Simulation summary

r2SCAN+rVV10 predicts that orthorhombic ZnSiN2 has an incompressibility of 218 GPa.